* intermetallic CeTa3 in Pm-3m: DFT-PBE total magnetic moment per atom 0.00 μB/atom
* Bi2BrO4Y in P4/mmm: r2SCAN+rVV10 total magnetic moment per atom 0.00 μB/atom
* rock-salt LuS: DFT-PBE total magnetic moment per atom 0.00 μB/atom
* FeO2 (iron oxide) in P4_2/mnm: DFT-r2SCAN total magnetic moment per atom 0.00 μB/atom
* GeLaPPd2 in P4/mmm: DFT-r2SCAN total magnetic moment per atom 0.00 μB/atom
* HfV2C in P4/nmm: r2SCAN+rVV10 total magnetic moment per atom 0.00 μB/atom
* HInO5Se in P-1: DFT-r2SCAN total magnetic moment per atom 0.00 μB/atom
* C15 HfW2: DFT-r2SCAN total magnetic moment per atom 0.00 μB/atom
* intermetallic Co2PtCu in R-3m: DFT-r2SCAN (remark: the magnetic order is undecided) total magnetic moment per atom 1.02 μB/atom
* cubic Zr2C in Fd-3m: DFT-r2SCAN total magnetic moment per atom 0.00 μB/atom
* Mo2MnB4 (molybdenum manganese boride) in Immm: DFT-r2SCAN total magnetic moment per atom 0.00 μB/atom
* As3Si5Ta4 in P4mm: DFT-r2SCAN total magnetic moment per atom 0.00 μB/atom
* LiMgCl3 (lithium magnesium chloride) in P-31m: r2SCAN+rVV10 total magnetic moment per atom 0.00 μB/atom
* alpha-Cd3O6Te: DFT-r2SCAN total magnetic moment per atom 0.00 μB/atom
* CN2Zn in I-42d: DFT-r2SCAN total magnetic moment per atom 0.00 μB/atom
* intermetallic WIr2 in Cmcm: DFT (LDA) total magnetic moment per atom 0.00 μB/atom
* Sc4O4SeS in P2/m: r2SCAN+rVV10 total magnetic moment per atom 0.00 μB/atom
* Li3NaO4Si in P1: DFT-r2SCAN total magnetic moment per atom 0.00 μB/atom
* BGeLiO4 in I-4: r2SCAN+rVV10 total magnetic moment per atom 0.00 μB/atom
* Rh2O3 (rhodium oxide) in R-3c: DFT-r2SCAN total magnetic moment per atom 0.00 μB/atom
* C3N6Tm2 in C2/m: DFT-r2SCAN (remark: 4f moments left out) total magnetic moment per atom 0.00 μB/atom
* intermetallic HfPd3 in Pm-3m: DFT-r2SCAN total magnetic moment per atom 0.00 μB/atom
* CuXeI in P4/nmm: r2SCAN+D4 total magnetic moment per atom 0.00 μB/atom
* CaIrO3-type F3NaNi: DFT-r2SCAN total magnetic moment per atom 0.00 μB/atom; vs expt.: F3NaNi (phase not stated): saturation moment per atom = 0.0118 μB (in a saturating field, 77 K, weak ferromagnetic moment of canted antiferromagnet)